Li3MnFe4O8 [P1] by r2SCAN → density 3.97 g/cm³, cohesive energy of the solid 4.91 eV per atom
HoOBr [P4/ncc] by r2SCAN+rVV10 (remark: 4f moments left out) → net spin moment 0.00 μB per atom